{"formula": "O vacancy adjacent to the Si(001)/SiO2 interface in model 3", "case": "0.3 Å into the Si from interface 1", "xc": "HISS", "remark": "one site in one model; shallow levels aren't counted", "stable defect charge state q from VBM to CBM of Si [e]": 0.00}